Simulation summary

1. Ni(CH2CHCH2)2* dissociation to Ni(CH2CHCH2)(CH2CHCH)* and H* on the Ni/Si-terminated NiSi(111) surface at a preadsorbed CH2CHCH2 coverage of 1.7 nm⁻², surface cell area 1.16 nm²: r2SCAN+rVV10//rev-vdW-DF2 (remark: the same calculation in rev-vdW-DF2 missed its lab check on clean surfaces' barriers; the layer rearranges into a higher form than its reference, and a lower one may exist; it binds differently on the clean surface) transition-state destabilization relative to the clean surface, both energies referenced to the gas (positive = less stable) 0.74 eV
2. reaction Ru(tmm)(CO)3* → Ru(tmm)(CO)2* + CO* on Ru(10-15) precovered with 8.9 CO per nm², 1.69 nm² cell, tmm: trimethylenemethane: r2SCAN+rVV10//rev-vdW-DF2 (remark: the same calculation in rev-vdW-DF2 missed its lab check on clean surfaces' barriers; the clean surface's value is doubtful) transition-state destabilization relative to the clean surface, both energies referenced to the gas (positive = less stable) 1.76 eV
3. CH3CH2OH* decomposition to CH2CH2OH* + H* over Ir(111) in the presence of coadsorbed ethylcyclopentadienyl (EtCp) at 1.9 nm⁻², surface cell area 1.61 nm²: RPBE//rev-vdW-DF2 (remark: it binds differently on the clean surface; the clean surface's cell may differ in width) transition-state destabilization relative to the clean surface, both energies referenced to the gas (positive = less stable) 0.37 eV
4. SiH2Cl2* → SiHCl2* + H* on tetragonal WSi2(112), Si-terminated, 9.6 CO nm⁻² precoverage, surface cell area 1.24 nm²: RPBE//rev-vdW-DF2 (remark: the layer has a lower arrangement that the search missed; the surface itself rearranges; counts from the reactant's rearranged layer; the top may be too high, as its layer is in a higher form than the reactant's; the search may have missed a lower arrangement of the layer; may include a further rebuilding of the surface; the layer is metastable; only an estimate, as no saddle converged; it binds differently on the clean surface) transition-state destabilization relative to the clean surface, both energies referenced to the gas (positive = less stable) 2.18 eV
5. MoF6* → MoF5* + F* on tetragonal MoSi2(112), Si-terminated, 3.2 N(CH3)2 nm⁻² precoverage, surface cell area 1.24 nm²: r2SCAN+rVV10//rev-vdW-DF2 (remark: the same calculation in rev-vdW-DF2 missed its lab check on clean surfaces' barriers; the saddle is mainly another motion than the bond's breaking; the clean surface's value is doubtful; it binds differently on the clean surface) transition-state destabilization relative to the clean surface, both energies referenced to the gas (positive = less stable) 0.09 eV
6. H transfer to the surface, Mo((CH3)3CN)2(N(CH3)2)2* → Mo((CH3)3CN)2(CH3NCH2)(N(CH3)2)* + H*, on the (321) surface of molybdenum carrying 9.0 preadsorbed NH per nm², surface cell area 1.67 nm²: r2SCAN+rVV10//rev-vdW-DF2 (remark: the same calculation in rev-vdW-DF2 missed its lab check on clean surfaces' barriers; the layer rearranges into a higher form than its reference, and a lower one may exist; the search may have missed a lower arrangement of the layer; the clean surface's value is doubtful) transition-state destabilization relative to the clean surface, both energies referenced to the gas (positive = less stable) 3.22 eV
7. dissociation of adsorbed SiH3N(CH3)2 into adsorbed N(CH3)2 and SiH3 on the Si-terminated (111) surface of C54 TiSi2 carrying 1.7 C6H6 per nm², surface cell area 1.82 nm²: optB88-vdW//rev-vdW-DF2 (remark: the same calculation in rev-vdW-DF2 missed its lab check on clean surfaces' barriers; the barrier may be too high, as the path starts above the reactants' lowest state; the clean surface's cell may differ in width; the clean surface's value is doubtful) transition-state destabilization relative to the clean surface, both energies referenced to the gas (positive = less stable) -0.08 eV
8. Si3H8(ads) → SiH3SiH2SiH2(ads) + H(ads) on Si-terminated NbSi2(10-12), CH3-precovered at 7.8 nm⁻², surface cell area 1.53 nm²: RPBE//rev-vdW-DF2 (remark: the surface itself rearranges; may include a further rebuilding of the surface; getting through the layer probably has a higher barrier; it binds differently on the clean surface) transition-state destabilization relative to the clean surface, both energies referenced to the gas (positive = less stable) 1.08 eV
9. reaction Si3H8* → SiH3SiH2* + SiH3* on Si-terminated IrSi(011) (axes b < a < c) precovered with 4.4 PF3 per nm², surface cell area 1.57 nm²: rev-vdW-DF2 (remark: this method missed its lab check on clean surfaces' barriers; it binds differently on the clean surface; the clean surface's value is doubtful; further bonds break past the saddle) transition-state destabilization relative to the clean surface, both energies referenced to the gas (positive = less stable) 1.94 eV
10. reaction NiCp(NO)* → Ni(NO)* + (Cp)* on Si-terminated NiSi2(111) precovered with 15.6 Ni per nm², surface cell area 1.15 nm²: optB88-vdW//rev-vdW-DF2 (remark: the same calculation in rev-vdW-DF2 missed its lab check on clean surfaces' barriers; the surface itself rearranges; the clean surface was searched harder than the layer; it binds differently on the clean surface) transition-state destabilization relative to the clean surface, both energies referenced to the gas (positive = less stable) -0.45 eV
11. HCl(ads) → Cl(ads) + H(ads) on Al/Ir-terminated IrAl(110) with a preadsorbed Cl coverage of 7.8 nm⁻², surface cell area 1.02 nm²: rev-vdW-DF2 (remark: this method missed its lab check on clean surfaces' barriers; the barrier may be too high, as the path starts above the reactants' lowest state; the layer rearranges into a higher form than its reference, and a lower one may exist; the clean surface's value is doubtful) transition-state destabilization relative to the clean surface, both energies referenced to the gas (positive = less stable) 0.85 eV
12. reaction CH3OH* → CH3* + OH* on Rh(211) precovered with 1.7 hfac per nm², 1.78 nm² cell, hfac: hexafluoroacetylacetonate: optB88-vdW//rev-vdW-DF2 (remark: the same calculation in rev-vdW-DF2 missed its lab check on clean surfaces' barriers; the layer has a lower arrangement that the search missed; the search may have missed a lower arrangement of the layer; the clean surface's cell may differ in width) transition-state destabilization relative to the clean surface, both energies referenced to the gas (positive = less stable) -0.29 eV
13. the reaction AlCl3* → AlCl2* + Cl* on Al-terminated θ-CuAl2(001) precovered with 2.2 hfac per nm², 1.83 nm² cell, hfac: hexafluoroacetylacetonate: rev-vdW-DF2 (remark: this method missed its lab check on clean surfaces' barriers; the surface itself rearranges; counts from the reactant's rearranged layer; the search may have missed a lower arrangement of the layer; the clean surface's cell may differ in width) transition-state destabilization relative to the clean surface, both energies referenced to the gas (positive = less stable) 0.73 eV
14. the reaction AlH(CH3)2* → Al(CH3)2* + H* on Al/Sc-terminated Al3Sc(111) precovered with 2.5 Me-amd per nm², 2.03 nm² cell, Me-amd: N,N'-dimethylacetamidinate: r2SCAN+rVV10//rev-vdW-DF2 (remark: the same calculation in rev-vdW-DF2 missed its lab check on clean surfaces' barriers; the clean surface was searched harder than the layer; the clean surface's cell may differ in width) transition-state destabilization relative to the clean surface, both energies referenced to the gas (positive = less stable) -0.06 eV
15. reaction NiCp(NO)* → Ni(cyclo[CCHCHCHCH])(NO)* + H* on Al/Ni-terminated NiAl(110) precovered with 12.8 Al per nm², surface cell area 0.94 nm²: r2SCAN+rVV10//rev-vdW-DF2 (remark: the same calculation in rev-vdW-DF2 missed its lab check on clean surfaces' barriers; the surface itself rearranges; the barrier may be too low, as DFT didn't follow the whole path; it binds differently on the clean surface) transition-state destabilization relative to the clean surface, both energies referenced to the gas (positive = less stable) -0.85 eV
16. dissociation of adsorbed Si3H8 into adsorbed SiH3SiHSiH3 and H on the F-covered, Si-terminated Mo3Si(110) surface (14.8 F nm⁻²), surface cell area 1.35 nm²: RPBE//rev-vdW-DF2 (remark: the surface itself rearranges; counts from the reactant's rearranged layer; may include a further rebuilding of the surface; it binds differently on the clean surface) transition-state destabilization relative to the clean surface, both energies referenced to the gas (positive = less stable) 2.93 eV
17. the reaction Si2H6* + F* → SiH3SiH2* + HF* on Si-terminated TaSi2(10-12) precovered with 15.7 F per nm², 1.53 nm² cell: rev-vdW-DF2 (remark: this method missed its lab check on clean surfaces' barriers; the layer has a lower arrangement that the search missed; the surface itself rearranges; the layer rearranges into a lower form than its reference; the search may have missed a lower arrangement of the layer; may include a further rebuilding of the surface; it binds differently on the clean surface) transition-state destabilization relative to the clean surface, both energies referenced to the gas (positive = less stable) 0.88 eV
18. the reaction Ru(EtCp)2* + H* → Ru(EtCp)* + EtCpH* on Al-terminated RuAl(100) precovered with 13.6 H per nm², 1.61 nm² cell, EtCpH: 1-ethylcyclopentadiene: rev-vdW-DF2 (remark: this method missed its lab check on clean surfaces' barriers; only an estimate, as no saddle converged; it binds differently on the clean surface; the clean surface's cell may differ in width; the clean surface's value is doubtful) transition-state destabilization relative to the clean surface, both energies referenced to the gas (positive = less stable) -1.51 eV
19. SiCl4* → SiCl3* + Cl* over Ni-terminated δ-Ni2Si(100) (axes b < a < c) in the presence of 13.4 Si per nm², surface cell area 1.05 nm²: r2SCAN+rVV10//rev-vdW-DF2 (remark: the same calculation in rev-vdW-DF2 missed its lab check on clean surfaces' barriers; the saddle is mainly another motion than the bond's breaking; it binds differently on the clean surface; the clean surface's value is doubtful) transition-state destabilization relative to the clean surface, both energies referenced to the gas (positive = less stable) 0.82 eV
20. reaction AlH3(N(CH3)3)* → AlH3* + N(CH3)3* on Al-terminated Al3Ta(110) precovered with 7.2 Br per nm², surface cell area 1.4 nm²: r2SCAN+rVV10//rev-vdW-DF2 (remark: the same calculation in rev-vdW-DF2 missed its lab check on clean surfaces' barriers; the layer has a lower arrangement that the search missed; the surface itself rearranges; may include a further rebuilding of the surface; the saddle is mainly another motion than the bond's breaking; it binds differently on the clean surface) transition-state destabilization relative to the clean surface, both energies referenced to the gas (positive = less stable) 0.62 eV
21. TiBr4(ads) → TiBr3(ads) + Br(ads) on Al-terminated Al3Ti(110), C2H5-precovered at 5.7 nm⁻², surface cell area 1.4 nm²: rev-vdW-DF2 (remark: this method missed its lab check on clean surfaces' barriers; the barrier may be too high, as the path starts above the reactants' lowest state; the program warned about an electronic state; the layer rearranges into a higher form than its reference, and a lower one may exist; only an estimate, as no saddle converged; it binds differently on the clean surface; the clean surface's value is doubtful) transition-state destabilization relative to the clean surface, both energies referenced to the gas (positive = less stable) 2.84 eV
22. Si3H8(ads) → SiH3SiHSiH3(ads) + H(ads) on Si-terminated PtSi(011), axes b < a < c, at an F precoverage of 5.1 nm⁻², surface cell area 1.58 nm²: rev-vdW-DF2 (remark: this method missed its lab check on clean surfaces' barriers; it binds differently on the clean surface) transition-state destabilization relative to the clean surface, both energies referenced to the gas (positive = less stable) 0.18 eV